First-principles data

ferrous orthotitanate (space group C2/m); r2SCAN+U; spin polarisation of the current along its most favourable direction: 0.0 %; largest altermagnetic band splitting: 0.00 eV; average AM spin splitting: 0.000 eV; energy of the lowest non-altermagnetic order relative to the lowest altermagnetic order: -8.8 meV per magnetic atom
BaCuMnO3 (space group C2/c); DFT (r2SCAN); spin polarisation of the current along its most favourable direction: 0.0 %; largest altermagnetic band splitting: 0.00 eV; average AM spin splitting: 0.000 eV; energy of the lowest non-altermagnetic order relative to the lowest altermagnetic order: -7.8 meV per magnetic atom
LiMnP (space group P4/nmm); r2SCAN+rVV10; spin polarisation of the current along its most favourable direction: 0.0 %; largest altermagnetic band splitting: 0.00 eV; average AM spin splitting: 0.000 eV
CsMnAs (space group P4/nmm); r2SCAN+rVV10; spin polarisation of the current along its most favourable direction: 0.0 %; largest altermagnetic band splitting: 0.00 eV; average AM spin splitting: 0.000 eV
lead manganite (space group Pnma); r2SCAN+U; spin polarisation of the current along its most favourable direction: 0.0 %; largest altermagnetic band splitting: 0.00 eV; average AM spin splitting: 0.000 eV; energy of the lowest non-altermagnetic order relative to the lowest altermagnetic order: -74.4 meV per magnetic atom
MnAsO4·H2O (space group C2/c); DFT (r2SCAN); spin polarisation of the current along its most favourable direction: 0.0 %; largest altermagnetic band splitting: 0.00 eV; average AM spin splitting: 0.000 eV; energy of the lowest non-altermagnetic order relative to the lowest altermagnetic order: -2.9 meV per magnetic atom
NaVO2 (space group I41/a); r2SCAN+U; spin polarisation of the current along its most favourable direction: 0.0 %; largest altermagnetic band splitting: 0.00 eV; average AM spin splitting: 0.000 eV; energy of the lowest non-altermagnetic order relative to the lowest altermagnetic order: -1.3 meV per magnetic atom
MnCrBr4 (space group P21212); r2SCAN+U+rVV10; spin polarisation of the current along its most favourable direction: 0.0 %; largest altermagnetic band splitting: 0.00 eV; average AM spin splitting: 0.000 eV; energy of the lowest non-altermagnetic order relative to the lowest altermagnetic order: -11.3 meV per magnetic atom